HgCu4 [I4/m] | HISS | density of states N(E) averaged over approximately E<sub>F</sub> ± 0.2 eV 0.213 states/eV per atom
InGa3Al2N6 [Pmm2] | DFT (PBEsol) | conduction-band effective mass 0.19 m_e
Zr<sub>2</sub>TaRu<sub>6</sub>Sn<sub>3</sub> [Cmmm] | r2SCAN+SOC | theoretical VBM–CBM gap 0.00 eV
In<sub>4</sub>AlPSb<sub>4</sub> [R3m] | r2SCAN meta-GGA (remark: without LO-TO splitting) | top zone-centre optical mode 317 cm⁻¹
NiSi<sub>2</sub> [Fm-3m], +3.6% (111) biaxial strain, out-of-plane dimension fixed | r2SCAN+rVV10 | ab-plane ρ × λ 12.42 10⁻¹⁶ Ω m² | c-axis resistivity–mean free path product 14.73 10⁻¹⁶ Ω m² | energy relative to the unstrained structure 37.20 meV/atom | average in-plane stress (tensile positive) 11.51 GPa
Ti2ZrNi [P4/mmm], on the lattice of Ti2NbNi | mBEEF | density of states N(E) averaged over approximately E<sub>F</sub> ± 0.2 eV 0.961 states/eV per atom | average Fermi velocity 3.075 10⁵ m/s
Cd<sub>2</sub>SSe [P-4m2], +1.5% (110) biaxial strain | DFT-LDA | theoretical VBM–CBM gap 0.53 eV
CsRbCaBr<sub>4</sub> [I4mm] | r2SCAN meta-GGA (remark: without LO-TO splitting) | top zone-centre optical mode 225 cm⁻¹